DFT results

Y5P4S (I4/m); PBEsol; lowest optical phonon at the zone centre (negative if imaginary): 122.7 cm⁻¹
Zr2Ni3Sn2 (No. 160); PBEsol; lowest optical phonon at the zone centre (negative if imaginary): 85.89 cm⁻¹
Co2PdNi6 (No. 12); PBEsol; lowest optical phonon at the zone centre (negative if imaginary): 122.9 cm⁻¹
Fr2AsOF5 (I4mm); PET-MAD-S 1.6 (machine-learned potential); lowest optical phonon at the zone centre (negative if imaginary): 37.32 cm⁻¹
InGa4P4As (No. 8); PET-MAD-S 1.6 (machine-learned potential); lowest optical phonon at the zone centre (negative if imaginary): 67.80 cm⁻¹
ScAuCuGa (F-43m); PET-OMAD-S (machine-learned potential); lowest optical phonon at the zone centre (negative if imaginary): 87.67 cm⁻¹
CaZnO2 (No. 152); PBEsol; lowest optical phonon at the zone centre (negative if imaginary): 31.24 cm⁻¹
CoNi3 (No. 123); PET-OMat-S (machine-learned potential); lowest optical phonon at the zone centre (negative if imaginary): 152.5 cm⁻¹
Cd4ZnSTe4 (No. 160); PET-OMAD-S (machine-learned potential); lowest optical phonon at the zone centre (negative if imaginary): 21.48 cm⁻¹
CdHgZn3Te5 (No. 160); PBEsol; lowest optical phonon at the zone centre (negative if imaginary): 19.09 cm⁻¹
AuSn5P4 (No. 139); PBEsol; lowest optical phonon at the zone centre (negative if imaginary): 37.36 cm⁻¹
YPd2Si (No. 194); PBEsol; lowest optical phonon at the zone centre (negative if imaginary): 81.99 cm⁻¹
Co3PtNi2 (No. 141); PET-OMat-S (machine-learned potential); lowest optical phonon at the zone centre (negative if imaginary): 84.07 cm⁻¹
Be2Zn3SSe4 (I-4m2); PBEsol; lowest optical phonon at the zone centre (negative if imaginary): 56.66 cm⁻¹
B5PAs3Sb (No. 160); PET-OMat-S (machine-learned potential); lowest optical phonon at the zone centre (negative if imaginary): 82.46 cm⁻¹
Nb2MnSi2 (P4/mbm); PBEsol (remark: not the ground state); lowest optical phonon at the zone centre (negative if imaginary): 125.6 cm⁻¹